Simulation summary

ωB97X-D3(BJ) run on gaseous MoCp2(OMe)2⁺, doublet, cation of: bis(cyclopentadienyl)dimethoxomolybdenum finished: lowest Hirshfeld spin population on one methoxo ligand = 0.09, highest Hirshfeld spin population on one methoxo ligand = 0.13
ωB97X-D3(BJ) run on gaseous HfPh(OMe)3⁻, doublet, anion of: trimethoxo(phenyl)hafnium (remark: the ion is at best metastable) finished: lowest Hirshfeld spin population on one methoxo ligand = 0.03, highest Hirshfeld spin population on one methoxo ligand = 0.07